First-principles data

* PtIr3 in P4/mmm, tetragonal, nickel-for-platinum substitution (NiPt), 1-in-8 replacement: optB88-vdW density of states within about 0.4 eV of the Fermi level 1.105 states/eV per atom
* RbLiHgF6 in P312, (11-20) surface, 5.4 Å film: PBEsol calculated band gap 0.78 eV
* BiAg4Sb in F-43m, cubic, germanium-for-bismuth substitution (GeBi), 1-in-4 replacement: PBEsol density of states within about 0.4 eV of the Fermi level 0.374 states/eV per atom
* AlGa3P2SbAs in P1, triclinic: r2SCAN volume 22.9 Å³/atom
* HfTi3Ga2 in Pmc21, (110) surface, 9.5 Å film: PBEsol density of states within about 0.2 eV of the Fermi level 1.225 states/eV per atom
* indium bismuthide in P4/nmm, tetragonal, (100) surface plane, 4.9-Å-thick slab: r2SCAN+D3(BJ) (remark: doubtful: it includes the strain energy of another functional's geometry) surface energy 0.48 J/m2
* MgLa4Cu in P4/mmm, (101) surface, 10.6 Å film: PBEsol work function 2.90 eV
* FePd2Ni6 in C2/m, (010) surface, 7.1 Å film: HSE03 work function 4.20 eV
* stannite HgCu2GeTe4, (100) surface plane, 12.3-Å-thick slab: HSE06 calculated smallest direct gap 0.758 eV
* GaInLa2 in P4/mmm, tetragonal, (110) surface plane, 10.7-Å-thick slab: PBEsol+D3(BJ) density of states within about 0.2 eV of the Fermi level 0.955 states/eV per atom
* BaSrSe2O6 in R-3, S substituting for Se, 1 in 8: r2SCAN calculated widest gap near the Fermi level 4.562 eV, calculated gap between filled and empty levels 4.562 eV
* AgAsO3 in R-3, rhombohedral, lithium-for-silver substitution (LiAg), 1-in-8 replacement: r2SCAN+rVV10 substitution energy -3.25 eV
* Ir3HfSc2 in P4/mmm, tetragonal: PET-OMAD-S (machine-learned potential) energy of formation -0.98 eV/atom
* BaTl2Cr2O8 in R-3m, neutral Tl-on-Cr antisite, 26-atom cell: PBEsol (remark: doubtful: the cell isn't fully relaxed) net spin moment of the cell 0.250 μB, largest spin moment on one atom 0.061 μB
* ZrSnGe2O7 in C2, monoclinic, neutral vacancy on the oxygen sublattice (VO) (site 3 of 4), supercell of 33 atoms: AM05 calculated widest gap near the Fermi level 2.582 eV, calculated gap between filled and empty levels 2.582 eV
* OsLi2Cl6 in R-3, rhombohedral, atomically thin sheet, 2 ML: r2SCAN density of states within about 0.2 eV of the Fermi level 0.502 states/eV per atom, spin polarisation near the Fermi level -100 %, largest spin moment on one atom 1.318 μB
* IrNi3CuAl5 in P4mm, (110) surface, 4.1 Å film: HISS work function 4.85 eV
* VTa2TiSi8 in C2, monoclinic, neutral vacancy on the silicon sublattice (v_Si) (next to 2 Si, 2 Ti and 2 V), 36-atom supercell, referenced to the pure elements: WC (remark: doubtful: it includes the strain energy of another functional's geometry) defect formation energy -0.43 eV
* Zr6MnSi2 in P31m, neutral Si vacancy, 27-atom cell: HSE06 density of states within about 0.4 eV of the Fermi level 0.820 states/eV per atom
* Ru8Ge in C2/m, monoclinic: r2SCAN lattice constant a 8.920 Å, lattice constant b 8.070 Å, lattice constant c 3.802 Å, density 11.82 g/cm³, mean distance to the nearest neighbour 2.600 Å, mean distance from Ge to its 12 nearest neighbours 2.743 Å
* 1T-platinum disulfide, zinc-for-platinum substitution (ZnPt), 1-in-9 replacement: rVV10 (remark: doubtful: the moment doesn't fit the electron count, so bands are partly filled on this k-mesh) net spin moment of the cell 0.603 μB, largest spin moment on one atom 0.078 μB
* LuPb2 in I4/mmm, (110) surface, 10.9 Å film: SevenNet-0 (machine-learned potential) surface energy 0.33 J/m2
* SnZnRh in F-43m, cubic, (110) surface plane, 10.7-Å-thick slab: PBEsol work function 4.46 eV
* ZnCd5S2Se4 in Cm, monoclinic, antimony-for-selenium substitution (SbSe) (site 3 of 4), 1-in-12 replacement: PET-OMat-S (machine-learned potential) substitution energy 2.11 eV
* Pd3Hf5 in P4/mmm, tetragonal, gold-for-palladium substitution (AuPd) (site 1 of 2), 1-in-12 replacement: r2SCAN (remark: doubtful: the average over energy may be far from the value at the Fermi level itself, and can even change the other way) density of states within about 0.4 eV of the Fermi level 0.733 states/eV per atom
* Ti3MoRh2 in P-3m1, Ag substituting for Rh (next to 8 Ti), 1 in 12: HSEsol density of states within about 0.4 eV of the Fermi level 0.360 states/eV per atom
* CaMnGe2O7 in C2, F substituting for O (site 2 of 4), 1 in 21: r2SCAN+rVV10 net spin moment of the cell 10 μB, largest spin moment on one atom 3.387 μB
* AlPd2Pt in Fmmm, orthorhombic, neutral platinum-on-aluminum antisite defect (PtAl), supercell of 32 atoms: PBEsol density of states within about 0.4 eV of the Fermi level 0.761 states/eV per atom
* Pd4Zr3Sb4 in P1, triclinic, neutral vacancy on the zirconium sublattice (VZr) (8-fold site), supercell of 33 atoms: r2SCAN+SOC density of states within about 0.4 eV of the Fermi level 0.438 states/eV per atom
* MnFeCo2Ni4 in P4/mmm, Ag substituting for Co (next to 4 Mn and 8 Ni), 1 in 8: PBEsol density of states within about 0.4 eV of the Fermi level 1.039 states/eV per atom, spin polarisation near the Fermi level -11.20 %, net spin moment of the cell 42.47 μB, largest spin moment on one atom 2.993 μB
* TlLi2AsSe4 in I-42m, tetragonal: SevenNet-0 (machine-learned potential) (remark: doubtful: it relaxed to a cell whose proportions differ from the given one's by over 8%) shear modulus (Hill average) 5.45 GPa, Young's modulus (Hill average) 14.85 GPa, elastic constant C11 31.76 GPa, elastic constant C12 16.64 GPa, elastic constant C13 14.66 GPa, elastic constant C33 17.01 GPa
* Ag2In2SiS6 in Cc, Sb substituting for Si, 1 in 4: r2SCAN+D3(BJ)-ATM (remark: doubtful: it includes the strain energy of another functional's geometry) substitution energy 3.30 eV